Within DFT (r2SCAN), monoclinic Ni2PdZn8 (space group C2/m) is found to have a bulk modulus B of 131 GPa. rhombohedral Ca4Ag2AuIn (space group R-3m) was studied in DFT (r2SCAN), where its bulk modulus B equals 44 GPa. tetragonal ScMnGa5 (space group P4/mmm) was studied in DFT (r2SCAN), where its bulk modulus B equals 81 GPa. RuCuZn6 (space group Cmmm) was studied in DFT (r2SCAN), where its bulk modulus B equals 130 GPa. Zr5Sb3 (space group Pnma) was studied in DFT (r2SCAN), where its bulk modulus B equals 114 GPa. Within DFT (r2SCAN), Y5IrAg4 (space group P4/mmm) is found to have a bulk modulus B of 81 GPa. cubic Hf3Pd3Sb4 (space group I-43d) was studied in DFT (r2SCAN), where its bulk modulus B equals 128 GPa. tetragonal Sc2CoPt9 (space group P4/mmm) was studied in DFT (r2SCAN), where its bulk modulus B equals 227 GPa. Within r2SCAN+rVV10, cubic SrBi3 (space group Pm-3m) is found to have a bulk modulus B of 48 GPa. monoclinic ordered AgTe0.5Se0.5S (space group Cc) was studied in r2SCAN+rVV10, where its bulk modulus B equals 26 GPa. Within DFT (r2SCAN), Ti2VAl (space group Fm-3m) is found to have a bulk modulus B of 120 GPa. cubic Cu2MnIn (space group Fm-3m) was studied in DFT (r2SCAN), where its bulk modulus B equals 111 GPa. Within r2SCAN+rVV10, La2SnSb (space group Cmcm) is found to have a bulk modulus B of 58 GPa. orthorhombic RbVF4 (space group Cmmm) was studied in r2SCAN+U, where its bulk modulus B equals 56 GPa. MgPdPt2O6 (space group Cmmm) was studied in DFT (r2SCAN), where its bulk modulus B equals 208 GPa. cubic Sr4MnFe3O12 (space group Im-3m) was studied in r2SCAN+U, where its bulk modulus B equals 160 GPa.